Calculated properties

Task: estimate the hybrid DFT (HSE06) result for Ir2Ta3V in Fmm2 (using the Ta3VCo2 cell parameters).
Answer: calculated band gap 0.00 eV

Task: estimate the hybrid DFT (HSE06) result for InBi in P4/nmm (-2% uniaxial strain along [110]).
Answer: calculated band gap 0.00 eV

Q: What does BEEF-vdW give for I4KLa in P4/mmm?
A: The Debye temperature derived from elastic moduli is 120.6 K.

Task: estimate the DFT (r2SCAN) result for As3Ga2In2Sb in Cm.
Answer: formation energy per atom -0.30 eV atom⁻¹